{"formula": "adsorbate-free CoSi2(111) cut to expose an intact Si-Co-Si sandwich layer", "case": "surface Co atom (bonded to 6 Si, and to C of the adsorbate; 0.1 Å below the adsorbate-free surface's top heavy atom) beside intact adsorbed CoCp(CO)2, θ = 0.91 nm⁻²", "xc": "r2SCAN on r2SCAN+rVV10 geometries", "remark": "partly dissociated, with a bond stretched by over 18%", "ground-state partial charge on Co from Bader analysis [e]": -0.51, "Bader charge on core-ionised Co, counting the hole's positive charge [e]": -0.35}
{"formula": "hexagonal TaN", "sg": "P-6m2", "case": "Co(N)", "xc": "DFT (r2SCAN)", "q_Bader(Co) [e]": -0.90, "μ(Co) [μ_B]": 0.0, "relaxation volume ΔV_rel [Å^3]": 9.6, "minimum Co-Ta distance [Å]": 2.31, "minimum Co-N distance [Å]": 2.92}
{"formula": "bare Co(0001)", "case": "surface Co atom (bonded to 9 Co, and to S of the adsorbate; 0.1 Å above the adsorbate-free surface's top heavy atom) beside reacted H2S (split into S (on Co) and 2 × H (on Co)), coverage 1.19 per nm²", "xc": "r2SCAN on r2SCAN+rVV10 geometries", "remark": "other products may be lower", "ground-state partial charge on Co from Bader analysis [e]": 0.09, "Bader charge on core-ionised Co, counting the hole's positive charge [e]": -0.04, "site-resolved Co spin moment in the electronic ground state [μ_B]": 1.71, "local spin moment of Co in the presence of the core hole [μ_B]": 0.40}
{"formula": "Nb4N3", "sg": "I4/mmm", "case": "Co migration by the vacancy mechanism, on Nb's site, paired with a vacancy of Nb", "xc": "DFT (r2SCAN)", "Bader charge on Co at the saddle point [e]": 0.51, "transition-state cobalt magnetic moment [μ_B]": 1.94, "saddle-point relaxation volume [Å^3]": -4.0, "d_min(Co-N) at the TS [Å]": 2.18, "d_min(Co-Nb) at the TS [Å]": 2.75}
{"formula": "Co_i in a-SiCN:H ([H] = 39 at.%)", "case": "q = 0, mean over supercells", "xc": "DFT (r2SCAN)", "remark": "the glass is a bond-switching model", "Bader charge of Co at the transition state of migration [e]": 0.15, "total spin magnetic moment at the top of the migration barrier [μ_B]": 1.5, "distance from Co to its nearest atom at the transition state of migration [Å]": 1.58, "transition-state strain energy of the glass matrix for migration [eV]": 2.55}
{"formula": "Ta2N", "sg": "P-31m", "case": "interstitial Co", "xc": "DFT (r2SCAN)", "q_Bader(Co) [e]": -1.21, "μ(Co) [μ_B]": 0.0, "relaxation volume ΔV_rel [Å^3]": 10.7, "minimum Co-Ta distance [Å]": 2.30, "minimum Co-N distance [Å]": 2.57}
{"formula": "Co interstitial in a-Si3N4", "case": "defect charge +3, energetically preferred site of each cell, arithmetic mean over cells", "xc": "DFT (r2SCAN)", "remark": "a learned potential made the glass; charge or spin leaves the guest in some cells; the guest binds to a flaw of the glass in some cells; an electronic state is unsure", "net atomic charge of Co from Bader analysis [e]": 1.21, "total spin moment M_tot [μ_B]": 2}
{"formula": "Co (single atom) / free-standing pristine 1L 1T-PtS2", "case": "at its landing site", "xc": "r2SCAN+rVV10", "net atomic charge of Co from Bader analysis [e]": 0.66, "shortest Co-S distance [Å]": 2.29, "shortest Co-Pt distance [Å]": 2.61}
{"formula": "borosilicate glass (4 B : 15 Si) with a single Co interstitial", "case": "q = 0, mean over supercells", "xc": "DFT (r2SCAN)", "remark": "the glass is a bond-switching model; an electronic state is unsure", "Bader charge of Co at the transition state of migration [e]": 0.32, "total spin magnetic moment at the top of the migration barrier [μ_B]": 3, "distance from Co to its nearest atom at the transition state of migration [Å]": 2.13, "transition-state strain energy of the glass matrix for migration [eV]": 0.87}
{"formula": "Co interstitial in a-CaMgSi2O6", "case": "q = +2, mean over supercells", "xc": "DFT (r2SCAN)", "remark": "a learned potential made the glass", "Bader charge of cobalt (Co) at the beginning of the diffusion hop [e]": 1.34, "net spin moment at the start of migration [μ_B]": 3, "first-neighbor distance of Co at the starting point of the migration path [Å]": 1.91, "E_strain(IS) of the amorphous host, migration [eV]": 3.40}
{"formula": "orthorhombic Mo2C", "sg": "Pbcn", "case": "Co(i) diffusion, axes a < c < b", "xc": "DFT (r2SCAN)", "Bader charge on Co at the saddle point [e]": -0.10, "transition-state cobalt magnetic moment [μ_B]": 0.0, "saddle-point relaxation volume [Å^3]": 11.9, "d_min(Co-C) at the TS [Å]": 1.98, "d_min(Co-Mo) at the TS [Å]": 2.15}
{"formula": "Co interstitial in a-Al2O3", "case": "q = 0, mean over supercells", "xc": "DFT (r2SCAN)", "remark": "a learned potential made the glass; charge or spin leaves the guest in some cells", "Bader charge of Co at the transition state of migration [e]": 0.10, "total spin magnetic moment at the top of the migration barrier [μ_B]": 1.5, "distance from Co to its nearest atom at the transition state of migration [Å]": 2.00, "transition-state strain energy of the glass matrix for migration [eV]": 2.03}
{"formula": "Co adatom on free-standing graphene with a divacancy", "case": "at its landing site", "xc": "r2SCAN+rVV10", "net atomic charge of Co from Bader analysis [e]": 0.84, "shortest Co-C distance [Å]": 1.93}
{"formula": "cubic Cu", "sg": "Fm-3m", "case": "Co substituting for Cu at the unstable stacking fault for 1/6[11-2] slip on (111)", "xc": "DFT (r2SCAN)", "QTAIM charge of Co in the site adjacent to the fault plane [e]": 0.19, "nearest-neighbour distance of Co at the site closest to the fault plane [Å]": 2.479, "cobalt Bader net charge away from the fault (bulk-like site) [e]": 0.19, "Co nearest-neighbour distance far from the fault plane [Å]": 2.53, "relaxation volume Ω_rel in the bulk-like region distant from the fault [Å^3]": 0.5}
{"formula": "hexagonal VN", "sg": "P-6m2", "case": "vacancy-mediated migration of cobalt, substitutional on the N site, paired with V_N", "xc": "DFT (r2SCAN)", "Bader charge on Co at the saddle point [e]": -0.90, "transition-state cobalt magnetic moment [μ_B]": 0.19, "saddle-point relaxation volume [Å^3]": 11.6, "d_min(Co-N) at the TS [Å]": 1.98, "d_min(Co-V) at the TS [Å]": 2.09}
{"formula": "Co adatom on a free-standing 1T-TiS2 monolayer containing a single top-layer S vacancy", "case": "as-landed position, atom supplied from below", "xc": "r2SCAN+rVV10", "net atomic charge of Co from Bader analysis [e]": 0.45, "site-projected moment of Co (Hirshfeld scheme) [μ_B]": 1.68, "total spin moment M_tot [μ_B]": 0.99, "shortest Co-S distance [Å]": 2.12, "shortest Co-Ti distance [Å]": 2.68}
{"formula": "extra cobalt atom in fluorosilicate glass (SiOF) with F content of 7%", "case": "q = 0, mean over supercells", "xc": "DFT (r2SCAN)", "remark": "the glass is a bond-switching model", "Bader charge of Co at the transition state of migration [e]": 0.31, "total spin magnetic moment at the top of the migration barrier [μ_B]": 2.3, "distance from Co to its nearest atom at the transition state of migration [Å]": 2.15, "transition-state strain energy of the glass matrix for migration [eV]": 0.95}
{"formula": "clean RuAl(110)", "case": "Co atom (bonded to 6 C, and to 2 Al and 2 Ru of the surface) of intact adsorbed CoCp2, θ = 1.00 nm⁻²", "xc": "r2SCAN on r2SCAN+rVV10 geometries", "remark": "partly dissociated, with a bond stretched by over 18%; at best metastable, as a reacted form is lower", "ground-state partial charge on Co from Bader analysis [e]": 0.16, "Bader charge on core-ionised Co, counting the hole's positive charge [e]": 0.13, "adsorbate Bader electron gain in the core-hole state (overstates charge transfer)": 0.88}
{"formula": "single Co atom on unsupported 1H-phase MoSe2 monolayer with a Mo vacancy and three of the Se atoms bonded to it also missing, cut from the upper face", "case": "relaxed adsorption geometry, approach from above", "xc": "r2SCAN+rVV10", "net atomic charge of Co from Bader analysis [e]": 0.30, "site-projected moment of Co (Hirshfeld scheme) [μ_B]": 1.29, "total spin moment M_tot [μ_B]": 1, "shortest Co-Se distance [Å]": 2.36, "shortest Co-Mo distance [Å]": 2.53}
{"formula": "an extra Co atom in amorphous SiO2", "case": "charge -1, mean over cells' lowest sites", "xc": "DFT (r2SCAN)", "remark": "a learned potential made the glass", "net atomic charge of Co from Bader analysis [e]": 0.35, "total spin moment M_tot [μ_B]": 2}
{"formula": "lone cobalt (Co) atom on free-standing pristine monolayer 1H-WSe2, lattice stretched 4% in both in-plane directions", "case": "at its landing site", "xc": "r2SCAN+rVV10", "net atomic charge of Co from Bader analysis [e]": 0.36, "site-projected moment of Co (Hirshfeld scheme) [μ_B]": 1.25, "total spin moment M_tot [μ_B]": 1, "shortest Co-Se distance [Å]": 2.25, "shortest Co-W distance [Å]": 2.50}
{"formula": "isolated Co atom on defective free-standing ML 1H-WS2 (one V_S, upper S sublayer)", "case": "as-landed position, atom supplied from below", "xc": "r2SCAN+rVV10", "net atomic charge of Co from Bader analysis [e]": 0.61, "site-projected moment of Co (Hirshfeld scheme) [μ_B]": 1.58, "total spin moment M_tot [μ_B]": 1, "shortest Co-S distance [Å]": 2.13, "shortest Co-W distance [Å]": 2.59}
{"formula": "one extra Co atom in porous carbon-doped silicon oxide (SiCOH) with two methyl groups for each three Si", "case": "q = +1, mean over supercells", "xc": "DFT (r2SCAN)", "remark": "the glass is a bond-switching model", "Bader charge of cobalt (Co) at the beginning of the diffusion hop [e]": 0.80, "net spin moment at the start of migration [μ_B]": 2, "first-neighbor distance of Co at the starting point of the migration path [Å]": 1.99, "E_strain(IS) of the amorphous host, migration [eV]": 0.66}
{"formula": "tetragonal MoSi2", "sg": "I4/mmm", "case": "Mo-site Co at a (110) planar stacking fault (SF), one half-crystal displaced by 1/4[1-11] relative to the other", "xc": "DFT (r2SCAN)", "QTAIM charge of Co in the site adjacent to the fault plane [e]": -0.10, "nearest-neighbour distance of Co at the site closest to the fault plane [Å]": 2.51, "cobalt Bader net charge away from the fault (bulk-like site) [e]": -0.04, "Co nearest-neighbour distance far from the fault plane [Å]": 2.582, "relaxation volume Ω_rel in the bulk-like region distant from the fault [Å^3]": -3.2}